Relaxed structures from a DFT study of Sb on P's site at the In core of the 30° Shockley partial in InP (F-43m)

They can include metastable forms and reference structures, such as a clean host or a free molecule. Learned potentials proposed many of the starting structures, and made any amorphous part.

The defect in the dipole's cell (In288P287Sb), relaxed in r2SCAN:
576
Lattice="22.3452 -20.4671 0.9988 21.172 20.4671 -0.9253 0 0 16.707" pbc="T T T"
P 13 9.792 -0.405
In 27.554 7.218 -0.256
P 27.525 9.775 -0.256
In 15.429 10.639 -0.274
In 29.918 10.642 -0.34
P 17.862 6.338 -0.227
P 25.148 6.368 -0.196
In 20.318 7.03 -0.19
Sb 20.286 9.782 -0.208
In 22.885 10.693 -0.203
P 15.461 13.197 -0.249
P 22.735 13.235 -0.163
In 17.883 14.045 -0.173
In 25.136 14.071 -0.198
In 25.218 3.811 -0.135
P 17.963 16.605 -0.078
P 25.144 16.619 -0.113
In 20.388 17.472 -0.055
In 15.851 0.422 0.034
In 22.942 0.402 0.022
P 13.514 -0.491 0.141
In 27.997 -2.981 0.235
In 13.546 -3.044 0.295
P 30.528 -7.228 0.392
P 32.975 -3.74 0.368
In 11.179 -6.57 0.486
In 32.947 -6.319 0.484
P 11.224 -4.055 0.496
P 8.74 -7.283 0.622
In 6.36 -2.99 0.74
In 35.415 -2.925 0.849
P 6.397 -0.43 0.875
In 4.059 0.471 0.995
P 42.964 -0.437 1.101
In 40.569 0.429 1.167
P 4.407 3.006 1.247
P 35.619 -0.393 1.28
In 6.858 3.835 1.306
P 6.92 6.39 1.422
In 35.926 3.887 1.519
P 9.976 -0.637 1.634
P 35.969 6.439 1.559
In 9.357 7.207 1.617
P 11.889 2.921 1.719
P 33.521 3.127 1.69
In 31.148 7.286 1.704
P 31.138 9.832 1.733
In 11.787 10.675 1.663
In 14.299 3.825 1.844
P 14.242 6.383 1.764
P 28.765 6.385 1.828
In 28.827 3.824 1.888
P 21.544 6.325 1.934
In 16.67 7.227 1.855
In 23.943 7.218 1.89
P 16.601 9.787 1.853
P 23.958 9.778 1.913
In 26.356 10.628 1.859
P 19.073 13.243 1.949
P 26.316 13.186 1.877
In 21.509 14.047 1.941
P 31.263 -0.454 1.978
P 19.182 2.964 1.953
P 26.428 2.966 1.957
In 21.609 3.779 1.988
In 18.98 10.7 2.034
P 21.566 16.607 2.031
In 23.977 17.474 2.004
P 24.177 -0.45 2.109
In 12.244 0.41 2.144
In 19.345 0.417 2.135
In 26.576 0.412 2.071
P 16.944 -0.434 2.186
P 19.53 -17.479 2.299
In 21.936 -16.616 2.251
P 22.005 -14.059 2.336
In 24.42 -13.21 2.342
In 21.995 -6.395 2.34
P 21.929 -3.84 2.263
In 17.102 -2.986 2.301
In 24.343 -2.999 2.27
In 33.508 0.66 2.332
In 17.2 -13.192 2.398
P 24.443 -10.652 2.373
P 17.203 -10.638 2.428
In 19.61 -9.794 2.377
In 26.863 -9.808 2.417
P 19.584 -7.239 2.359
P 26.856 -7.25 2.385
In 14.754 -6.407 2.45
P 14.708 -3.85 2.41
P 29.232 -3.839 2.356
In 31.652 -2.951 2.393
In 29.277 -6.396 2.46
In 9.966 -3.102 2.481
P 31.721 -10.685 2.561
In 12.381 -9.82 2.568
P 12.359 -7.269 2.611
P 34.161 -7.217 2.6
In 7.541 -6.432 2.72
In 36.594 -6.395 2.831
P 7.563 -3.88 2.779
In 7.827 0.434 2.806
P 36.657 -3.836 2.919
In 39.103 -3.001 3.015
P 2.975 -0.434 3.104
P 39.37 -0.453 3.236
In 0.586 0.439 3.163
In 36.979 0.377 3.349
P 8.134 2.933 3.379
P 37.098 2.961 3.572
In 10.591 3.726 3.747
P 10.58 6.309 3.729
In 34.775 7.268 3.665
In 32.38 3.985 3.806
P 32.346 6.514 3.796
In 12.996 7.213 3.834
P 12.974 9.786 3.782
In 29.947 10.659 3.839
In 27.562 7.232 3.919
P 27.553 9.789 3.936
In 15.388 10.641 3.924
P 15.447 13.205 3.936
P 15.525 2.97 3.969
P 30.036 2.966 3.963
In 17.955 3.813 4.025
In 25.223 3.818 4.04
P 17.886 6.372 3.954
P 25.156 6.376 3.98
In 20.303 7.218 3.987
P 20.288 9.78 4.019
In 22.704 10.638 3.976
P 22.717 13.196 4.016
In 17.862 14.08 4.033
In 25.129 14.052 3.978
In 30.123 0.386 4.106
P 22.827 2.946 4.08
P 17.935 16.629 4.123
P 25.192 16.615 4.062
In 20.364 17.471 4.128
P 27.733 -0.454 4.197
P 20.582 -0.444 4.209
In 15.66 0.425 4.236
In 22.981 0.399 4.195
P 23.131 -17.471 4.338
In 25.55 -16.611 4.343
In 20.72 -2.994 4.347
In 18.317 -16.627 4.396
P 25.628 -14.055 4.435
In 20.796 -13.209 4.43
P 23.207 -7.245 4.436
P 25.565 -3.85 4.378
P 18.318 -3.843 4.382
In 27.983 -2.996 4.419
P 13.221 -0.435 4.37
P 18.389 -14.064 4.474
In 28.052 -13.209 4.501
P 20.812 -10.649 4.463
P 28.087 -10.648 4.517
In 16.004 -9.8 4.527
In 23.226 -9.802 4.457
P 15.976 -7.248 4.521
In 18.379 -6.397 4.451
In 25.627 -6.405 4.462
P 32.989 -3.728 4.542
In 13.478 -2.986 4.477
P 13.606 -10.655 4.624
In 30.514 -9.795 4.629
P 30.531 -7.223 4.567
In 11.119 -6.358 4.674
In 32.95 -6.311 4.659
P 11.061 -3.767 4.691
P 8.739 -7.255 4.799
In 6.435 -2.997 4.908
In 35.455 -2.966 5.02
P 6.739 -0.438 4.998
In 4.294 0.43 5.139
In 33.595 0.653 5.13
P 42.882 -0.438 5.293
In 40.491 0.431 5.371
P 4.445 2.984 5.414
P 35.842 -0.469 5.483
In 6.882 3.818 5.465
P 6.93 6.379 5.585
In 35.952 3.897 5.677
P 35.979 6.445 5.741
In 9.36 7.207 5.787
In 11.774 10.678 5.847
P 11.841 2.888 5.926
P 33.566 3.104 5.862
P 14.228 6.362 5.945
In 31.143 7.296 5.902
P 31.141 9.84 5.919
In 14.273 3.797 6.032
In 28.818 3.828 6.031
P 28.761 6.387 6.002
In 16.655 7.221 6.028
P 16.641 9.782 6
In 26.316 10.619 6.018
P 19.191 2.974 6.127
P 26.422 2.966 6.132
In 21.605 3.817 6.145
P 21.529 6.372 6.078
In 23.941 7.219 6.066
P 23.907 9.775 6.059
In 19.065 10.631 6.082
P 19.088 13.192 6.095
P 26.301 13.175 6.059
In 21.505 14.046 6.109
P 31.471 -0.382 6.18
P 21.572 16.605 6.195
In 23.983 17.478 6.159
P 24.153 -0.456 6.307
P 16.968 -0.437 6.282
In 19.364 0.423 6.268
In 26.541 0.412 6.272
In 21.921 -16.614 6.43
P 19.512 -17.477 6.476
P 21.999 -14.057 6.514
In 24.413 -13.2 6.52
P 24.443 -10.643 6.548
P 19.582 -7.238 6.544
In 21.994 -6.397 6.522
P 14.711 -3.856 6.537
P 21.926 -3.842 6.45
P 29.259 -3.817 6.528
In 17.103 -2.989 6.456
In 24.341 -3.004 6.454
In 17.208 -13.188 6.575
P 17.206 -10.635 6.612
In 19.613 -9.793 6.558
In 26.864 -9.799 6.595
P 26.865 -7.239 6.56
In 14.761 -6.411 6.607
In 29.288 -6.378 6.635
In 31.68 -2.906 6.568
In 12.103 0.404 6.565
P 31.713 -10.686 6.739
In 12.385 -9.824 6.706
P 12.364 -7.275 6.701
P 34.153 -7.215 6.778
In 7.529 -6.451 6.907
In 9.927 -3.102 6.919
In 36.585 -6.395 7.021
P 7.528 -3.904 6.999
P 36.641 -3.838 7.129
In 39.076 -2.975 7.214
P 3.006 -0.427 7.191
In 7.682 0.448 7.232
In 0.61 0.439 7.279
P 39.308 -0.427 7.464
In 36.915 0.461 7.606
P 8.091 2.967 7.581
P 9.932 -0.628 7.744
P 37.098 3.015 7.763
In 34.764 7.281 7.841
In 10.561 3.746 7.942
P 10.572 6.324 7.907
P 12.996 9.793 7.947
In 32.368 3.902 7.953
P 32.356 6.455 7.961
In 12.993 7.22 8.01
In 29.913 10.642 8.013
P 15.555 2.976 8.142
P 30.002 2.998 8.129
P 17.895 6.389 8.126
In 27.552 7.216 8.098
P 20.292 9.778 8.146
P 27.519 9.773 8.097
In 15.424 10.635 8.078
P 15.461 13.197 8.105
In 30.18 0.451 8.21
P 22.815 2.962 8.244
In 17.969 3.837 8.197
In 25.221 3.815 8.218
P 25.145 6.371 8.158
In 20.317 7.222 8.162
In 22.704 10.628 8.151
P 22.699 13.185 8.191
In 25.105 14.035 8.156
In 17.884 14.053 8.182
P 25.13 16.591 8.241
P 27.787 -0.438 8.343
P 17.96 16.61 8.276
In 20.385 17.474 8.299
P 20.536 -0.435 8.393
In 15.86 0.443 8.388
In 22.941 0.409 8.376
P 23.138 -17.473 8.503
In 25.559 -16.614 8.501
In 20.704 -2.987 8.524
P 13.522 -0.479 8.494
In 18.329 -16.615 8.582
P 25.63 -14.057 8.6
In 20.799 -13.205 8.611
P 20.819 -10.647 8.641
In 23.231 -9.799 8.637
P 23.216 -7.243 8.613
In 18.365 -6.39 8.629
In 25.635 -6.401 8.638
P 18.296 -3.833 8.56
P 25.581 -3.846 8.552
In 13.549 -3.035 8.648
In 27.999 -2.982 8.588
P 18.393 -14.056 8.654
In 28.057 -13.222 8.668
P 28.082 -10.658 8.692
In 15.992 -9.794 8.706
P 15.958 -7.237 8.701
P 30.523 -7.228 8.745
P 32.971 -3.738 8.722
P 13.584 -10.629 8.801
In 30.503 -9.8 8.805
In 11.179 -6.568 8.839
In 32.941 -6.316 8.837
P 11.227 -4.052 8.85
P 8.739 -7.283 8.975
In 6.347 -3.006 9.094
In 35.409 -2.92 9.202
P 6.394 -0.442 9.228
In 4.06 0.469 9.349
P 42.962 -0.435 9.455
In 40.569 0.436 9.52
P 35.617 -0.389 9.633
P 4.407 3.004 9.601
In 6.858 3.834 9.659
P 6.919 6.389 9.775
In 35.925 3.89 9.874
P 35.97 6.44 9.913
P 9.976 -0.637 9.987
P 33.521 3.129 10.045
In 9.355 7.207 9.97
In 11.775 10.678 10.01
P 11.892 2.923 10.072
P 14.242 6.385 10.116
In 31.15 7.284 10.055
P 31.143 9.831 10.079
In 14.303 3.828 10.197
In 28.83 3.822 10.24
P 28.767 6.382 10.178
In 16.667 7.233 10.203
In 23.939 7.221 10.247
P 16.646 9.791 10.174
P 23.908 9.778 10.237
In 19.068 10.638 10.206
In 26.317 10.625 10.191
P 26.307 13.182 10.229
P 31.263 -0.453 10.333
P 19.184 2.974 10.306
P 26.431 2.965 10.308
In 21.599 3.817 10.319
P 21.527 6.373 10.257
P 19.086 13.198 10.27
In 21.502 14.047 10.287
In 26.578 0.411 10.423
P 21.565 16.605 10.383
In 23.976 17.469 10.355
P 24.181 -0.454 10.456
P 16.946 -0.427 10.538
In 12.245 0.411 10.497
In 19.348 0.424 10.487
In 21.937 -16.615 10.605
P 21.93 -3.841 10.616
In 24.345 -3.002 10.621
P 19.531 -17.474 10.652
P 22.006 -14.059 10.69
In 24.42 -13.21 10.696
P 24.442 -10.652 10.727
In 19.612 -9.794 10.73
P 26.855 -7.25 10.74
P 19.585 -7.239 10.712
In 21.996 -6.395 10.693
P 29.232 -3.839 10.711
In 17.103 -2.981 10.653
In 31.651 -2.95 10.748
In 33.506 0.662 10.688
In 17.201 -13.192 10.752
P 17.205 -10.638 10.782
In 26.862 -9.808 10.773
In 14.755 -6.404 10.802
In 29.276 -6.396 10.815
P 14.71 -3.847 10.763
In 9.963 -3.102 10.832
P 31.713 -10.685 10.912
In 12.384 -9.819 10.919
P 12.36 -7.268 10.963
P 34.156 -7.215 10.951
In 7.535 -6.436 11.071
P 7.56 -3.884 11.132
In 36.589 -6.391 11.177
In 7.825 0.43 11.158
P 36.653 -3.832 11.27
In 39.096 -2.988 11.362
P 2.975 -0.438 11.456
In 0.587 0.439 11.516
P 39.367 -0.443 11.587
In 36.975 0.382 11.703
P 8.133 2.93 11.731
P 37.097 2.965 11.926
In 34.775 7.269 12.019
In 10.589 3.725 12.098
P 10.58 6.309 12.081
P 32.346 6.515 12.149
P 12.975 9.786 12.115
In 32.379 3.986 12.16
In 12.996 7.213 12.186
In 15.389 10.642 12.232
In 29.946 10.658 12.178
P 15.525 2.97 12.323
P 30.036 2.966 12.318
P 17.886 6.372 12.302
P 25.155 6.375 12.33
In 20.304 7.218 12.339
In 27.561 7.231 12.267
P 20.288 9.779 12.273
P 27.552 9.788 12.255
In 22.704 10.638 12.328
P 15.447 13.207 12.275
In 17.863 14.082 12.341
In 25.13 14.052 12.334
P 22.827 2.944 12.399
In 17.954 3.813 12.381
In 25.222 3.817 12.388
P 22.717 13.196 12.364
P 25.191 16.615 12.415
In 22.982 0.397 12.534
In 30.122 0.387 12.461
P 17.935 16.63 12.456
In 20.364 17.471 12.479
P 27.732 -0.454 12.551
P 20.582 -0.445 12.558
In 15.66 0.425 12.59
P 23.131 -17.471 12.691
In 25.551 -16.611 12.696
P 25.565 -3.851 12.731
P 18.318 -3.844 12.733
In 20.721 -2.995 12.699
P 13.221 -0.435 12.723
In 18.317 -16.626 12.751
P 18.389 -14.063 12.828
P 25.628 -14.054 12.789
In 20.796 -13.208 12.784
P 20.812 -10.649 12.818
In 23.226 -9.801 12.812
P 23.208 -7.245 12.79
In 18.379 -6.397 12.803
In 25.627 -6.405 12.816
In 13.478 -2.986 12.83
In 27.983 -2.996 12.773
In 28.052 -13.208 12.855
P 28.088 -10.647 12.872
In 16.004 -9.8 12.881
P 15.976 -7.248 12.873
P 30.531 -7.222 12.922
P 32.989 -3.728 12.896
P 13.605 -10.655 12.977
In 30.514 -9.795 12.984
In 11.119 -6.358 13.025
In 32.95 -6.311 13.013
P 11.06 -3.766 13.042
P 8.739 -7.255 13.149
In 6.435 -2.997 13.262
In 35.455 -2.966 13.373
P 6.739 -0.437 13.352
In 4.294 0.43 13.49
In 33.594 0.654 13.485
P 42.882 -0.437 13.645
In 40.491 0.432 13.724
P 35.841 -0.468 13.837
P 4.446 2.984 13.767
In 6.883 3.819 13.816
P 6.932 6.381 13.938
In 35.951 3.897 14.032
P 35.978 6.446 14.096
In 9.362 7.207 14.14
P 33.565 3.105 14.217
In 11.788 10.676 14.195
P 11.836 2.885 14.278
P 14.226 6.359 14.297
In 31.141 7.297 14.255
P 16.591 9.777 14.321
P 31.135 9.841 14.266
In 26.355 10.621 14.349
In 18.974 10.691 14.253
In 14.268 3.793 14.383
In 28.815 3.829 14.384
P 21.546 6.324 14.402
P 28.759 6.389 14.353
In 16.656 7.213 14.375
In 23.944 7.215 14.422
P 23.958 9.775 14.383
P 19.076 13.233 14.416
P 26.309 13.178 14.412
P 31.47 -0.382 14.535
P 19.19 2.963 14.48
P 26.418 2.967 14.484
In 21.615 3.778 14.477
In 21.511 14.045 14.455
P 21.573 16.606 14.546
In 23.983 17.482 14.511
P 16.966 -0.443 14.634
In 19.362 0.415 14.62
In 26.539 0.412 14.625
P 24.15 -0.454 14.654
P 19.513 -17.477 14.83
In 21.922 -16.614 14.784
P 21.925 -3.843 14.803
In 17.102 -2.994 14.808
In 24.339 -3.002 14.805
P 22 -14.056 14.867
In 17.207 -13.188 14.929
In 24.413 -13.199 14.874
P 24.445 -10.642 14.902
In 19.612 -9.793 14.911
P 19.581 -7.238 14.897
P 26.866 -7.238 14.915
In 21.993 -6.397 14.875
P 14.709 -3.86 14.889
P 29.259 -3.816 14.883
In 31.681 -2.906 14.923
In 12.101 0.402 14.918
P 17.204 -10.635 14.966
In 26.866 -9.798 14.951
In 14.759 -6.414 14.959
In 29.289 -6.378 14.99
P 31.723 -10.685 15.09
In 12.38 -9.825 15.057
P 12.361 -7.276 15.053
P 34.158 -7.217 15.13
In 7.535 -6.448 15.258
In 9.929 -3.1 15.271
In 36.591 -6.398 15.367
P 7.531 -3.9 15.352
P 36.645 -3.841 15.48
P 3.006 -0.423 15.543
In 39.082 -2.986 15.561
In 0.609 0.44 15.632
In 7.684 0.453 15.583
P 39.31 -0.435 15.815
P 8.091 2.97 15.933
In 36.918 0.457 15.959
P 9.931 -0.627 16.098
P 37.099 3.011 16.116
In 34.761 7.281 16.195
In 10.561 3.747 16.296
In 32.365 3.903 16.308
P 10.574 6.325 16.261
P 32.353 6.457 16.315
In 12.995 7.219 16.364
P 15.532 2.95 16.495
P 29.999 3 16.482
In 30.177 0.452 16.564
P 22.813 2.953 16.597
In 17.943 3.795 16.551
P 20.534 -0.438 16.747
P 27.784 -0.437 16.697
P 23.138 -17.472 16.856
In 18.329 -16.617 16.936
In 25.56 -16.613 16.854
P 18.294 -3.836 16.914
P 25.578 -3.842 16.906
In 20.702 -2.989 16.878
P 18.393 -14.057 17.008
P 25.631 -14.056 16.954
In 20.799 -13.205 16.964
In 28.059 -13.221 17.022
P 28.088 -10.657 17.045
P 20.819 -10.647 16.994
In 23.231 -9.799 16.99
P 23.216 -7.242 16.966
In 18.364 -6.392 16.983
In 25.634 -6.398 16.991
In 15.987 -9.795 17.059
P 15.956 -7.238 17.055
P 13.578 -10.629 17.155
In 30.512 -9.801 17.158
